First-principles data

## amorphous InGaZnO4 of low density (5.24 g/cm³), In atom (with a share of the trapped electrons; neighbours O at 2.10, 2.12, 2.16 and 2.27 Å; nearest metal In at 2.67 Å; 4.92 Å from the defect) at interstitial H (charge -1; as a hydroxyl; nearest metals Ga at 2.6 Å, In at 2.7 Å, In at 2.7 Å, In at 2.9 Å and Zn at 3.0 Å)
HSE06 ΔSCF on r2SCAN geometries results
remark: not checked against measurements; a learned potential made the glass; metals trap two of the electrons, and in HSE06 such forms are almost never as stable as charge +1; includes a lasting rearrangement of the glass; without the cell's charged background, about 0.2 eV higher per unit of positive charge
ΔE$_{B}$(In 3d) with respect to the pristine-film In average: -0.62 eV

## amorphous In2O3, In atom (neighbours O at 2.02, 2.04, 2.08 and 2.14 Å; nearest metal In at 3.33 Å; 2.19 Å from the defect) at an O vacancy (charge +2; the missing O was bonded to 4 In; nearest metals In at 2.1 Å, In at 2.2 Å, In at 2.9 Å, In at 3.0 Å and In at 3.9 Å)
r2SCAN ΔSCF results
remark: not checked against measurements; a learned potential made the glass; without the cell's charged background, about 0.2 eV higher per unit of positive charge
ΔE$_{B}$(In 3d) with respect to the pristine-film In average: 0.36 eV